DFT results

Calculations on an O atom (bonded to 1 In, 1 Ga and 2 Zn; 2.66 Å from the defect) at interstitial H (charge +1; as a hydroxyl; nearest metals In at 2.6 Å, In at 2.6 Å, In at 2.7 Å, Ga at 2.8 Å and Ga at 2.9 Å) in amorphous multicomponent oxide with In, Ga and Zn cations in a mole ratio of 3:1:2 with HSE06 on r2SCAN geometries (remark: such values missed their lab check; a learned potential made the glass) yield a nuclear quadrupole coupling constant C_Q of ¹⁷O of 2.51 MHz. Calculations on an O atom (neighbours Ga at 1.81 Å (which has 4 O), Ga at 1.86 Å (3 O), In at 2.39 Å (4 O); 3.21 Å from the defect) at an O vacancy holding one H (charge -1; as H on metal; the missing O was bonded to 2 Ga and 1 Zn; nearest metals Ga at 2.0 Å, Ga at 2.2 Å, In at 2.6 Å, Zn at 2.6 Å and Ga at 3.3 Å) in low-density non-crystalline InGaZnO4 (mass density 5.24 g/cm³) with HSE06 on r2SCAN geometries (remark: such values missed their lab check; a learned potential made the glass; it may ionize in a larger cell; metals trap two of the electrons, and in HSE06 such forms are almost never as stable as charge +1) yield a nuclear quadrupole coupling constant C_Q of ¹⁷O of 4.76 MHz and a quadrupolar asymmetry parameter η_Q of 0.47. With transition-state theory on optB88-vdW//r2SCAN+rVV10, we obtain for the reaction Ru(tmm)(CO)3 → Ru(tmm)(CO)2* + CO* (Ru(tmm)(CO)3 = tricarbonyl(trimethylenemethane)ruthenium) at a full inhibitor layer of 3-hexyne (bound by hexyne → C6H9* + ½ H2; 3.4 per nm²) on pristine W(110) (1.48 nm² periodic slab, gas held at 10 Pa) (remark: not checked against measurements; a higher saddle may lie on the way; with estimated vibrations) an Arrhenius activation energy for reaction from the adsorbed state (250 °C) of 2.56 eV, a lg(k/s⁻¹) for the reaction starting from the adsorbed state, 250 °C of -14.2, a log10 of the reverse rate constant in s⁻¹ at 250 °C of -8.2 and a base-10 logarithm of the reactive sticking coefficient, 250 °C of -27.1. With DD-RSH-CAM, we obtain for As on Si's site in beta-Si3N4 (space group P63/m) (remark: this charge state isn't settled) a distance between As and its nearest neighbor N in the -5 charge state of 1.98 Å and an As off-site displacement, q = -5 of 2.38 Å. Calculations on the gas-phase ion-pair formation e⁻ + OsCp2 → OsCp⁺ + Cp⁻ + e⁻ with PBE0-D3(BJ)//ωB97X-D3(BJ) (remark: not checked against measurements) yield a thermochemical threshold E_th(0 K) of 11.06 eV. Calculations on N_O in amorphous In-Ga-Zn-O (In:Ga:Zn = 4:1:1) (E_F = E_CBM, chemical potentials from ½N2 and ½O2, O site with bonds of 1.98 Å to Ga, 2.05 Å to Zn, and 2.11 and 2.21 Å to In before substitution) with HISS (remark: a learned potential made the glass; not checked against measurements, and a related check on crystals missed; one site in one model; may include the glass's own relaxation; includes a lasting rearrangement of the glass) yield a defect formation energy E^f[X^q] for q = +1 of 5.61 eV. With optB88-vdW//PBE0-D3(BJ), we obtain for the gas-phase reaction Mo(CH2CHCH2)4 → Mo(CH2CHCH2)3 + CH2CHCH2 (remark: not checked against measurements) a Δ_rH(298 K) of 202.6 kJ mol⁻¹. With HSE06 ΔSCF on r2SCAN+rVV10 geometries, we obtain for an N atom (in C2H6N; bonded to 2 C, and to 2 La of the surface) of the adsorbed product of the step SiMe3(NMe2) → SiMe3* + NMe2* on hexagonal La2O3 with a bare (0001) surface (areal coverage of 0.83 per square nanometer) (remark: not checked against measurements; the product may have lower forms; a little less sure, as it converged slowly) a shift in nitrogen 1s binding energy from its value for N bonded to 2 C and one Si in N,N-dimethyltrimethylsilylamine vapour of -2.12 eV. With transition-state theory on rev-vdW-DF2//r2SCAN+rVV10, we obtain for the reaction Mo(cht)(CO)3 → Mo(cht)(CO)2* + CO (Mo(cht)(CO)3 = tricarbonyl(cycloheptatriene)molybdenum) at a full inhibitor layer of aniline (bound by aniline + OH* → C6H6N* + H2O; 4.5 per nm²) on amorphous Al2O3 with 7.2×10¹⁴ OH/cm² (1.11 nm² periodic slab, gas held at 10 Pa) (remark: not checked against measurements; a structure isn't fully relaxed; from a constrained structure, not a true saddle; one patch of a glass that a learned potential made; other bonds change too; the slab has a lower form; with estimated vibrations) a lg(k/s⁻¹) for the reaction starting from the adsorbed state, 250 °C of -73.9. Calculations on CHF3 adsorbed on H-terminated Si(111), with one H on each top Si atom (associative (non-dissociative) adsorption at 0.87 nm⁻²) with RPBE-D3//r2SCAN+rVV10 (remark: not checked against measurements) yield an adsorption energy, negative when adsorption is favourable of -0.12 eV. With HSE06 on r2SCAN+rVV10 geometries, we obtain for ZrO2, tetragonal, S.G. P42/nmc, 37.5% of cation sites occupied by Ti (zero pressure, one Zr20Ti12O64 SQS) (remark: not checked against measurements; the tetragonal cell is distorted, and is tetragonal only on average) a calculated electronic band gap (counting any defect levels) of 4.55 eV. With r2SCAN+rVV10, we obtain for an anatase TiO2 supercell of 8 formula units with 1 Ga and 1 Sb substituting for Ti (stress-free P-42m cell, most stable atomic arrangement found) (remark: not checked against measurements) a normalized projection of the VBM onto O atoms of 0.97 and a relative contribution of Ti orbitals to the CB edge of 0.98.